Simulation summary

r²SCAN+rVV10 predicts that InSiSe3 in P-31m has a κ_lat along the highest-conductivity axis (T = 300 K, r2SCAN+rVV10) of 4.3 W/(m K).
r²SCAN+rVV10 gives NdPdI in P-3m1 a κ_lat along the highest-conductivity axis (T = 300 K, r2SCAN+rVV10) of 1.7 W/(m K).
r²SCAN+rVV10 gives Ge2Te3 in R-3m (temperature: 300) (remark: without scattering by electrons; metallic, and in good metals electrons carry most of the heat; the lattice part leaves out scattering by electrons, so may be too high) a κ_lat along the highest-conductivity axis (T = 300 K, r2SCAN+rVV10) of 2.5 W/(m K), an isotopically pure average lattice thermal conductivity at room temperature (r2SCAN, BTE) of 1.91 W/(m K), an a-axis lattice thermal conductivity at room temperature (r2SCAN, phonon BTE) of 2.49 W/(m K), a lattice thermal conductivity along the b axis at room temperature (BTE, r2SCAN) of 2.49 W/(m K) and a r2SCAN BTE lattice thermal conductivity along c at room temperature of 0.69 W/(m K).
r²SCAN+rVV10 gives Gd2SnI2 in R-3m (temperature: 300) (remark: without scattering by spins) a κ_lat along the highest-conductivity axis (T = 300 K, r2SCAN+rVV10) of 4.9 W/(m K), an isotopically pure average lattice thermal conductivity at room temperature (r2SCAN, BTE) of 3.57 W/(m K), an a-axis lattice thermal conductivity at room temperature (r2SCAN, phonon BTE) of 4.90 W/(m K), a lattice thermal conductivity along the b axis at room temperature (BTE, r2SCAN) of 4.90 W/(m K) and a r2SCAN BTE lattice thermal conductivity along c at room temperature of 0.80 W/(m K).
r²SCAN+rVV10 gives ZrOTe in P4/nmm a κ_lat along the highest-conductivity axis (T = 300 K, r2SCAN+rVV10) of 13.6 W/(m K).
r²SCAN+D4 gives SiSeS in P21/c a κ_lat along the highest-conductivity axis (T = 300 K, r2SCAN+rVV10) of 6.8 W/(m K).
r²SCAN+rVV10 gives Mg2In2SeS4 in P-3m1 a κ_lat along the highest-conductivity axis (T = 300 K, r2SCAN+rVV10) of 9.0 W/(m K).
r²SCAN+D4 predicts that ordered W0.875Mo0.125Se2 in P-6m2 has a κ_lat along the highest-conductivity axis (T = 300 K, r2SCAN+rVV10) of 47.9 W/(m K).
r²SCAN+rVV10 gives InS in P63/mmc a κ_lat along the highest-conductivity axis (T = 300 K, r2SCAN+rVV10) of 15.3 W/(m K).
r²SCAN+D4 predicts that AlSiTe3 in P-31m has a κ_lat along the highest-conductivity axis (T = 300 K, r2SCAN+rVV10) of 6.5 W/(m K).
r²SCAN+rVV10 predicts that AlSe in P63/mmc has a κ_lat along the highest-conductivity axis (T = 300 K, r2SCAN+rVV10) of 35.2 W/(m K).
r²SCAN+rVV10 predicts that LiHgVO4 in P-421m has a κ_lat along the highest-conductivity axis (T = 300 K, r2SCAN+rVV10) of 3.6 W/(m K).